amorphous Ga₂O₃, Ga atom (neighbours O at 1.89 and 1.92 Å; H at 1.58 Å; nearest metal Ga at 3.03 Å; 1.2 Å from the defect) with the most spin in its sphere at an O vacancy with one H 2.1 Å away (charge 0; as H on metal; the missing O was bonded to 2 Ga; the metals nearest to the vacant site are Ga at 1.2 Å, Ga at 2.2 Å, Ga at 3.2 Å, Ga at 3.5 Å and Ga at 3.5 Å) by r2SCAN (remark: not checked against measurements; a learned potential made the glass; this method's Ga and In couplings were 30 to 70% too small in two measured radicals; the isotropic part lacks core polarization; this form is never the stable one in HSE06) => isotropic ⁶⁹Ga hyperfine coupling 1499 MHz, principal ⁶⁹Ga hyperfine value (smallest in size) 1396 MHz, principal ⁶⁹Ga hyperfine value (middle in size) 1403 MHz, principal ⁶⁹Ga hyperfine value (largest in size) 1698 MHz
indium gallium oxide (amorphous, 1 In per 5 Ga), Ga atom (neighbours O at 1.89, 1.92, 1.97, 1.99 and 2.25 Å; nearest metal Ga at 2.76 Å; 1.4 Å from the defect) at an O vacancy with one H 3.3 Å away (charge 0; as H on metal; the missing O was bonded to 3 Ga; the metals nearest to the vacant site are Ga at 1.4 Å, Ga at 1.8 Å, Ga at 2.2 Å, Ga at 3.2 Å and Ga at 3.6 Å) by HSE06 on r²SCAN geometries (remark: not checked against measurements; a learned potential made the glass; this method's Ga and In couplings were 30 to 70% too small in two measured radicals; the isotropic part lacks core polarization; this form is never the stable one in HSE06) => isotropic ⁶⁹Ga hyperfine coupling 421 MHz, principal ⁶⁹Ga hyperfine value (smallest in size) 388 MHz, principal ⁶⁹Ga hyperfine value (middle in size) 392 MHz, principal ⁶⁹Ga hyperfine value (largest in size) 484 MHz
a-InGaZnO₄ at a low density of 5.24 g/cm³, Ga atom (neighbours O at 1.81, 1.87 and 1.87 Å; nearest metal Ga at 2.92 Å; 2.26 Å from the defect) with the most spin in its sphere at an O vacancy holding one H (charge 0; as H on metal; the missing O was bonded to 2 Ga and 1 Zn; nearest metals Ga at 1.7 Å, Zn at 2.0 Å, Ga at 2.3 Å, Zn at 3.0 Å and Zn at 3.4 Å) by HSE06 on r²SCAN geometries (remark: not checked against measurements; a learned potential made the glass; it may ionize in a larger cell; this method's Ga and In couplings were 30 to 70% too small in two measured radicals; the isotropic part lacks core polarization; this form is never the stable one in HSE06) => isotropic ⁶⁹Ga hyperfine coupling 995 MHz, principal ⁶⁹Ga hyperfine value (smallest in size) 939 MHz, principal ⁶⁹Ga hyperfine value (middle in size) 942 MHz, principal ⁶⁹Ga hyperfine value (largest in size) 1103 MHz
gallium zinc oxide (amorphous, 2 Ga per 1 Zn), Ga atom (neighbours O at 1.82, 1.87, 1.88 and 1.88 Å; nearest metal Ga at 2.87 Å; 2.18 Å from the defect) at an O vacancy holding two H (charge +1; as H2; the missing O was bonded to 2 Ga and 2 Zn; nearest metals Ga at 2.2 Å, Ga at 2.3 Å, Zn at 2.3 Å, Zn at 2.4 Å and Zn at 3.4 Å) by r2SCAN (remark: not checked against measurements; a learned potential made the glass; this method's Ga and In couplings were 30 to 70% too small in two measured radicals; the isotropic part lacks core polarization; this form is never the stable one in HSE06) => isotropic ⁶⁹Ga hyperfine coupling 31.4 MHz, principal ⁶⁹Ga hyperfine value (smallest in size) 28.5 MHz, principal ⁶⁹Ga hyperfine value (middle in size) 28.6 MHz, principal ⁶⁹Ga hyperfine value (largest in size) 37.0 MHz
gallium zinc oxide (amorphous, 5 Ga per 1 Zn), Ga atom (neighbours O at 1.89, 1.91 and 1.91 Å; nearest metal Zn at 2.97 Å; 2.06 Å from the defect) with the most spin in its sphere at an O vacancy holding one H (charge 0; as H on metal; the missing O was bonded to 3 Ga; nearest metals Ga at 2.0 Å, Ga at 2.0 Å, Ga at 2.1 Å, Ga at 3.2 Å and Ga at 3.4 Å) by r2SCAN (remark: not checked against measurements; a learned potential made the glass; it may ionize in a larger cell; this method's Ga and In couplings were 30 to 70% too small in two measured radicals; the isotropic part lacks core polarization; this form is never the stable one in HSE06) => isotropic ⁶⁹Ga hyperfine coupling 4152 MHz, principal ⁶⁹Ga hyperfine value (smallest in size) 4091 MHz, principal ⁶⁹Ga hyperfine value (middle in size) 4092 MHz, principal ⁶⁹Ga hyperfine value (largest in size) 4274 MHz
indium gallium oxide (amorphous, 1 In per 2 Ga), Ga atom (neighbours O at 1.80, 1.87 and 1.96 Å; nearest metal Ga at 2.86 Å; 4.01 Å from the defect) with the most spin in its sphere at an O vacancy holding one H (charge 0; as H on metal; the missing O was bonded to 2 In and 2 Ga; nearest metals Ga at 1.7 Å, Ga at 2.3 Å, In at 2.4 Å, In at 2.6 Å and Ga at 3.6 Å) by LAK on r²SCAN geometries (remark: not checked against measurements; a learned potential made the glass; it may ionize in a larger cell; the isotropic part lacks core polarization; this form is never the stable one in HSE06) => isotropic ⁶⁹Ga hyperfine coupling 3217 MHz, principal ⁶⁹Ga hyperfine value (smallest in size) 3149 MHz, principal ⁶⁹Ga hyperfine value (middle in size) 3151 MHz, principal ⁶⁹Ga hyperfine value (largest in size) 3352 MHz